With HISS, we obtain for an Se-substituted two-Si-backed N dangling bond in the interface region of Si$_{3}$N$_{4}$ on polar Al$_{0.25}$Ga$_{0.75}$N surfaces (3.3 Å inside a-Si$_{3}$N$_{4}$, from interface 1, the metal face (0001) of Al$_{0.25}$Ga$_{0.75}$N against Si$_{3}$N$_{4}$) (remark: one site in one model; a metastable level in HSE06; involves a charge at which the stack's own anions bond to each other; the carrier is trapped on other atoms nearby; the same calculation in HSE06 missed its lab check) a transition level above valence band of Al0.25Ga0.75N (+2/+1) of 1.41 eV and a transition level above valence band of Al0.25Ga0.75N (+2/0) of 1.28 eV.
Calculations on the vacancy–Al complex (VMg–AlMg) in B1 MgO (charge +1, spin 1, about C2v symmetry, nucleus: Al with 6 O at 1.91 to 2.05 Å, part of the defect, 3.58 Å from the atom with the most spin) with PBEsol on HSE06 geometries yield a quadrupole coupling eQVzz/h of ²⁷Al of -1.74 MHz and a net spin on the atom (in its Voronoi cell) of -0.001 electrons.
Calculations on a W substitutional on Si (WSi) in Ni$_{3}$Si [Pm$\bar{3}$m] (element-rich limits at μ$_{i}$ = μ$_{i}$(pure element) or where a vacancy formation energy reaches zero, other compounds neglected) with DFT (r2SCAN) (remark: not checked against measurements) yield a solution energy (Ni-rich, W from bulk W) of 0.05 eV and a solution energy (Si-rich, W from bulk W) of 1.79 eV.
With DLPNO-CCSD(T)/CBS//B3LYP-D4 plus ωB97M-V/SMD solvation, we obtain for the aqueous oxidation of the Si-P bond of SiH2(OH)-PH2 (a cluster model of phosphorus-doped silicon) by H2O2 with HF (3 further explicit waters, etchant at 1 mol/L, its parts already together, multistep oxidation) (remark: this method missed its lab check; the change with temperature is unreliable) a log10 of the Eyring rate per bond in s⁻¹ (80 °C, 1 mol/L of preassociated etchant) of -1.0.
Calculations on the homogeneous gas reaction SiF$_{4}$ + SiHCl → SiHClFSiF$_{3}$ (bond insertion) with transition-state theory with Eckart tunneling on ωB97M-V//ωB97X-D3(BJ) (remark: this method missed its lab check on rates; may be far slower at low pressure) yield a log10 of the rate constant in cm³ molecule⁻¹ s⁻¹ (100 °C, high-pressure limit) of -19.0, a log10 of the rate constant in cm³ molecule⁻¹ s⁻¹ (200 °C, high-pressure limit) of -17.9, a log10 of the rate constant in cm³ molecule⁻¹ s⁻¹ (300 °C, high-pressure limit) of -17.1 and a log10 of the rate constant in cm³ molecule⁻¹ s⁻¹ (400 °C, high-pressure limit) of -16.5.
Calculations on the product complex of the gas-phase abstraction Cu(dmap)2 + OH → Cu(CH3N(CH3)CHCH(CH3)O)(dmap) + H2O (singlet; dmap: 1-dimethylamino-2-propoxide) with PW6B95-D3(BJ)//ωB97X-D3(BJ) (remark: not checked against measurements) yield an enthalpy at 298 K relative to the separated reactants of -192.8 kJ/mol.
Calculations on the gas-phase dissociative ionization e⁻ + Sc(OMe)3 → Sc(OMe)2⁺ + OCH3 + 2 e⁻ with CCSD(T)//ωB97X-D3(BJ) (remark: not checked against measurements) yield a thermochemical threshold energy at 0 K of 10.77 eV.
Calculations on a single Pd adatom at a densely packed step edge of Pt(100) with DFT (PBEsol) (remark: the same calculation in r2SCAN+rVV10 missed its lab check on barriers) yield a hopping barrier on the upper terrace of 0.914 eV, a hopping barrier along the step's foot of 0.587 eV, a barrier for descending the step by a hop, from its upper edge of 1.101 eV, a Ehrlich-Schwoebel barrier by a hop (descent saddle less terrace saddle) of 0.158 eV, a barrier for descending the step by exchange, from its upper edge of 1.288 eV and a Ehrlich-Schwoebel barrier by exchange (descent saddle less terrace saddle) of 0.345 eV.
Calculations on Ru(C6H6)(chd) adsorbed on Ru(10-15) precovered with 1.2 chd per nm² (1.69 nm² cell, chd: 1,3-cyclohexadiene) with RPBE//rev-vdW-DF2 (remark: the same calculation in rev-vdW-DF2 missed its lab check on clean surfaces; an adsorbate's ring lies on the surface, and has nearly left its metal) yield an adsorption energy (negative if bound) of -0.21 eV.
With hybrid DFT (HSE06), we obtain for a-In-Zn-O (In:Zn = 5:1) containing an O_i defect (where the defect of charge 0 is a peroxide species, each O coordinated to Zn and In, the first at 1.95 and 2.36 Å, the second at 2.12 and 2.15 Å, respectively) (remark: a learned potential made the glass; not checked against measurements, and a related check on crystals missed; the RPA puts such levels lower in energy; one site in one model; includes a lasting rearrangement of the glass) a transition level below conduction band (0/-2) of 0.43 eV.
With r2SCAN with half a core hole, we obtain for an O atom (neighbours Zn at 1.95 Å (which has 4 O), Zn at 2.00 Å (4 O), In at 2.10 Å (5 O), Zn at 2.45 Å (3 O); 3.34 Å from the defect) at an O vacancy (charge 0; the missing O was bonded to 1 In and 2 Zn; nearest metals Zn at 1.6 Å, Zn at 1.6 Å, In at 1.9 Å, Zn at 3.3 Å and Zn at 3.4 Å) in non-crystalline In-Zn oxide of metal composition In:Zn = 1:2 (remark: such values missed their lab check; a learned potential made the glass) a shift of the onset of the O K-edge absorption (relative to the same atom without the defect) of -0.46 eV and a shift of the centroid of the O K-edge absorption (relative to the same atom without the defect) of -0.05 eV.
With DD-RSH-CAM, we obtain for a Pb substitutional on Mg (PbMg) in ZnMgO$_{2}$ [Pmc2$_{1}$] (chemically ordered alloy) (remark: spin-orbit coupling matters here, and is left out; the host's gap may be too wide) a transition level above valence band (+2/+1) of 2.88 eV, a transition level below conduction band (+2/+1) of 2.85 eV, a transition level above valence band (+1/0) of 3.38 eV and a transition level below conduction band (+1/0) of 2.35 eV.
With ωB97M-V/SMD//B3LYP-D4, we obtain for the cleavage of the Si–N bond by aqueous F⁻ in the SiF$_{3}$-NHCH$_{3}$ cluster model of SiCN (microsolvated by 3 extra waters, 1 mol/L etchant, associative route) (remark: this method missed its lab check; ωB97M-V's Si-N barriers are far below those from measured etch rates) a Gibbs energy barrier at 25 °C (largest rise from the reactants or any minimum reached first) of 43.7 kJ/mol and a log10 of the Eyring rate per bond in s⁻¹ (25 °C, 1 mol/L of etchant) of 5.1.
With transition-state theory on RPBE//r2SCAN+rVV10, we obtain for the reaction O-WF5* + tBuOH → O-WF4(OtBu)* + HF (co-reactant's ligand exchange; following O-H* + WF6 → O-WF5* + HF; the grafted W is bonded to one O of the surface) on α-cristobalite SiO$_{2}$(101) surface with 4.9 single silanol groups/nm² (1.63 nm² supercell) (remark: r2SCAN+rVV10 missed its lab check on barriers; a higher saddle may lie on the way) a log10 of the rate constant of crossing the barrier in s⁻¹ (from the adsorbed state, 100 °C) of -7.8, a log10 of the rate constant of crossing the barrier in s⁻¹ (from the adsorbed state, 200 °C) of -3.6, a log10 of the rate constant of crossing the barrier in s⁻¹ (from the adsorbed state, 300 °C) of -0.9 and a log10 of the rate constant of crossing the barrier in s⁻¹ (from the adsorbed state, 400 °C) of 1.0.
Calculations on the reaction Cd* + F* + HBr(g) → CdBr* + HF(g) at a top Cd atom (originally bonded to 7 F) on CdF2(111) (1.50 nm² cell) with HSE06-D3(BJ)//r2SCAN+rVV10 (remark: not checked against measurements) yield a reaction energy of the ligand's uptake of -1.22 eV.
Calculations on SiC [F$\bar{4}$3m] (under uniaxial tension along [210], all other stress components relaxed) with DFT (r2SCAN) yield a true tensile stress (at 30% tensile strain) of 61.1 GPa, a true tensile stress (at 32.5% tensile strain) of 60.6 GPa and a true tensile stress (at 35% tensile strain) of 59.4 GPa.